Simulation summary

When stannite Cu2GeSe4Zn [I-42m] (-3.6% uniaxial strain along [100]) is calculated with SG4 (remark: without LO-TO splitting), the highest Γ-point phonon frequency is 267 cm-1.
When Y2TeH4 [R-3m] is calculated with r2SCAN+D3(BJ), the computed minimum direct energy gap is 1.769 eV.
We ran DFT (PBEsol) on rhombohedral AlGa2InSb4 [R3m] and found that its volume per atom is 30 Å^3/atom.
When orthorhombic ordered W0.75Mo0.25Ta2 [Immm] (at 16 GPa) is calculated with r2SCAN+SOC, the density of states within about 0.4 eV of the Fermi energy is 0.871 states/eV per atom.
We ran DFT (PBEsol) on Al4As3Sb [Pmm2] (+1% biaxial strain in the (001) plane, other dimensions held) and found that its computed minimum direct energy gap is 0.794 eV.
When Sc2CoAg [P4/mmm] (at 3 GPa) is calculated with DFT (LDA), the volume per atom is 16 Å^3/atom.
We ran MACE-MPA-0 (machine-learned potential) on monoclinic CaCd2Na2Te4 [C2/m] (remark: without LO-TO splitting) and found that its highest Γ-point phonon frequency is 183 cm-1.
We ran mBEEF on cubic AlCuHfNi [F-43m] and found that its density of states within about 0.2 eV of the Fermi energy is 0.412 states/eV per atom and its mean Fermi velocity ⟨v_F⟩ is 4.441 10⁵ m/s.
When hexagonal Au2Ba [P6/mmm] is calculated with HSEsol, the min. optical phonon freq. at Γ (imag. as negative) is 51.69 cm-1.
We ran DFT (r2SCAN) on orthorhombic CTa [Cmcm] (on the lattice of TaB) and found that its density of states within about 0.2 eV of the Fermi energy is 0.478 states/eV per atom and its mean Fermi velocity ⟨v_F⟩ is 6.575 10⁵ m/s.
We ran DFT (LDA) on tetragonal NbO10P2Sb [P4mm] (+0.8% biaxial strain in the (001) plane) and found that its computed minimum direct energy gap is 1.285 eV.
When Lu2S3 [P21/m] is calculated with hybrid DFT (HSE06), the largest normal-mode wavenumber at the simulation cell's Brillouin-zone center is 327.1 cm-1.
We ran DFT (PBEsol) on tetragonal AgBa2Sr [P4mm] (remark: without LO-TO splitting) and found that its highest Γ-point phonon frequency is 103 cm-1.
When Mo3NbN4 [I4/mmm] is calculated with hybrid DFT (HSE06), the density of states within about 0.2 eV of the Fermi energy is 0.519 states/eV per atom.
When rhombohedral ordered Sn0.5Ge0.125Si0.375 [R3m] is calculated with DFT (PBEsol), the E_f is 0.2 eV atom⁻¹.
We ran MS2 on tetragonal Al2AsInP2 [I-4m2] (remark: doubtful: it includes the strain energy of another functional's geometry) and found that its E_f is -0.5 eV atom⁻¹.